Calculated properties

formula, space group, theory, result, experiment
Ag2CdGeS4, Pmn21, HSE06, computed direct gap Eg^dir 1.77 eV; computed band gap in the presence of spin-orbit coupling 1.77 eV; density 4.72 g cm⁻³; E_compound − E_competing phases -12 meV per atom, "density = 4.8334 g/cm³ (orthorhombic, Pmn2_1, X-ray density); Ag2CdGeS4 (orthorhombic): band gap = 2.32 eV; Ag2CdGeS4 (orthorhombic, Pna2_1, Pna21): band gap = 2.32 eV"
(110) ScZr2Bi surface, I-4, r2SCAN, work function φ 3.35 eV, -